DFT results

Q: What does HSE06 give for FH5Rb2Si in I4mm, #107?
A: The bulk modulus K is 17 GPa.

Task: estimate the PET-OMat-S (machine-learned potential) result for Li2ThN2 (lithium thorium nitride) in P-3m1, #164.
Answer: bulk modulus K 111 GPa

Q: What does r²SCAN give for the La-Li-In compound LaLiIn5 in P4/mmm, #123?
A: The bulk modulus K is 46 GPa.

Q: What does HSE06 give for the Hf-Mn-Co-Sn compound HfMnCoSn in F-43m, #216?
A: The bulk modulus K is 188 GPa.

Q: What does SevenNet-0 (machine-learned potential) give for the Ba-Nd-Zn compound Ba3NdZn4 in P4/mmm, #123?
A: The bulk modulus K is 24 GPa.

Q: What does r²SCAN give for TiCoGe (titanium cobalt germanide) in P63mc, #186?
A: The bulk modulus K is 165 GPa.

Q: What does PET-OMAD-S (machine-learned potential) give for SrCa2In2As4 (strontium calcium indium arsenide) in P1, #1 (P1 atomic arrangement)?
A: The bulk modulus K is 32 GPa.

Q: What does r²SCAN give for LaY2O4 in Cmcm?
A: The bulk modulus K is 150 GPa.

Q: What does vdW-DF2 give for Hg2S4Si in I-42m, #121?
A: The bulk modulus K is 39 GPa.

Q: What does PET-OMat-S (machine-learned potential) give for manganese distannide (MnSn2) in P4/mmm, #123 (remark: not the ground state)?
A: The bulk modulus K is 30 GPa.

Task: estimate the vdW-DF2 result for fluorite-type tin(IV) oxide in Fm-3m, #225.
Answer: bulk modulus K 158 GPa
In the lab, SnO2 (P42/mnm) shows a bulk modulus of 203 GPa (polycrystal, 293 K, adiabatic).

Task: estimate the HSE06 result for Au2AgSb (gold silver antimonide) in P4/mmm, #123.
Answer: bulk modulus K 104 GPa